First-principles data

Calculations on Sc replacing Pt in orthorhombic PtSi (1 of 16 replaced) with r²SCAN+SOC yield an electronic density of states near the Fermi level (within about 0.4 eV) of 0.274 states/eV per atom.
With LDA, we obtain for V$_2$Pd$_3$(110) surface [I4/mmm] (t$_{film}$ = 7.6 Å) (remark: doubtful) a work function Φ of 4.4 eV.
With LDA, we obtain for FeNi$_6$Ga [P4/mmm] a calculated electronic band gap of 0.0 eV.
With SevenNet-0 (machine-learned potential), we obtain for Pb$_3$Sn$_2$Se$_2$Te$_3$(100) surface [C2/m] (t$_{film}$ = 19.1 Å) a surface formation energy of 0.2 J m⁻².
Calculations on Hf$_2$RuAu$_6$(001) surface [C2/m] (t$_{film}$ = 12.4 Å) with r2SCAN yield a work function Φ of 4.6 eV.
Calculations on P replacing Se (site 2 of 2) in Pt$_3$Se$_4$ [R$\bar{3}$m] (1 of 16 replaced) with rVV10 yield an energy of substitution of -0.1 eV.
With PET-OMat-S (machine-learned potential), we obtain for Pd$_3$RhNi$_4$As$_2$P$_2$ [I4mm] a volume per atom of 13 Å^3/atom.
Calculations on MgV$_2$O$_4$ [I4$_1$/amd] with r²SCAN+D3(BJ) (remark: not the ground state; doubtful: the cell's symmetry or starting geometry may have kept it from a lower structure) yield an electronic density of states near the Fermi level (within about 0.4 eV) of 0.510 states/eV per atom.
Calculations on Sr4SeSI4 [C2/m] with r²SCAN+D3(BJ) yield a volume per atom of 38 Å^3/atom.
With SCAN+rVV10, we obtain for Hf$_3$NbAl$_2$ [P$\bar{3}$m1] an electronic density of states near the Fermi level (within about 0.2 eV) of 0.848 states/eV per atom.
With r2SCAN, we obtain for CoCu5Al [R3m] a ΔE$_f$ of 0.0 eV atom⁻¹.
With PBEsol, we obtain for a neutral vacant O site (next to 1 Si and 3 Zn) in MgZn$_3$Si$_2$O$_8$ [Imm2] (28-atom supercell, elemental reference states) a formation energy of 4.5 eV.
With HSE06, we obtain for Co$_2$Pt$_2$Cu(110) surface [Imm2] (t$_{film}$ = 4.3 Å) a calculated electronic band gap of 0.0 eV.
With BEEF-vdW, we obtain for ScInTiZnN [Pmmm] a volume per atom of 17 Å^3/atom.
With r2SCAN, we obtain for LiNi2P2 [I4/mmm] an electronic density of states near the Fermi level (within about 0.4 eV) of 0.492 states/eV per atom.
With SOGGA, we obtain for Ir$_2$Co [C2/m] a magnetization M of 0.6 μB/atom.